Simulation summary

PET-MAD-S 1.6 (machine-learned potential) gives Ge₃In₄P₄Si (space group Cm) a bulk elastic modulus of 64 GPa.
PBEsol predicts that the Mo-Ru-Cu compound MoRu₂Cu (space group I4/mmm) has a bulk elastic modulus of 280 GPa.
PBEsol gives the Pt-Ag compound Pt₃Ag₅ (space group R3̄m) a bulk elastic modulus of 176 GPa.
PET-OMAD-S+D3(BJ) (machine-learned potential) predicts that Br₂ClI (space group C2/m) has a bulk elastic modulus of 15 GPa.
PBEsol gives ordered Mo₀.₂₅W₀.₇₅C (space group Cm) a bulk elastic modulus of 230 GPa.
PBEsol predicts that As₃Ga₂In₂Sb (space group Cm) has a bulk elastic modulus of 57 GPa.
HSE06 gives Rb2NaRhH6 (space group P-3m1) a bulk elastic modulus of 13 GPa.
SevenNet-0 (machine-learned potential) gives Pd9Mg2Cd (space group P-3m1) a bulk elastic modulus of 128 GPa.
PBEsol gives Cd₆S₂SeTe₃ (space group Cm) a bulk elastic modulus of 47 GPa.
EAM (force field) gives the W-Ta-Al compound W₅TaAl₂ (space group P4̄m2) a bulk elastic modulus of 262 GPa.
PBEsol gives IrNiPb4 (space group P4/mmm) a bulk elastic modulus of 84 GPa.
PET-MAD-S 1.6 (machine-learned potential) gives TaNb₃Mo₂C₃ (tantalum niobium molybdenum carbide) (space group P3m1) a bulk elastic modulus of 232 GPa.